DFT results

An O atom (neighbours In at 2.15 Å (which has 6 O), In at 2.19 Å (6 O), In at 2.25 Å (6 O), In at 2.27 Å (6 O)) in amorphous In-Ga-Zn oxide (In:Ga:Zn = 2:1:1) (defect-free, quenched sample 3) was studied in r2SCAN meta-GGA (remark: not checked against measurements; a learned potential made the glass), where its initial-state O 1s binding-energy shift (relative to its element's mean in the defect-free film) equals -0.19 eV.

Within HSE06-D3(BJ)//r2SCAN+rVV10, the reaction OH* + PhPO3H2 → C6H6O3P* + H2O (PhPO3H2 = phenylphosphonic acid) on a-Al2O3 slab with 7.2 surface OH per nm² (lateral cell area: 1.11 nm²) (remark: r2SCAN+rVV10 missed its lab check on barriers; one patch of a glass that a learned potential made; the slab has a lower form) is found to have a transition-state energy (relative to the separated reactants) of -2.07 eV.

interstitial O2 in a-InGaZnO with In:Ga:Zn = 3:1:2 (at a site beside a void where it rests at charge 0 as a triplet O2 molecule, with O bonded to Zn at 2.48 Å, and O bonded to In at 2.46 Å) was studied in HSE06 hybrid DFT (remark: a learned potential made the glass; not checked against measurements, and a related check on crystals missed; one site in one model), where its effective correlation energy U equals 0.24 eV.

Within r2SCAN meta-GGA, an added Mo atom in organosilicate glass (SiCOH), methyl-to-silicon ratio 2:3 (charge q = 0, average of all cells) (remark: the glass is a bond-switching model) is found to have a Bader charge of Mo (at the start of migration) of 1.01 e, a net spin moment (at the start of migration) of 4 μB, a distance from Mo to its nearest atom (at the start of migration) of 1.73 Å and a strain energy of the glass (at the start of migration) of 5.07 eV.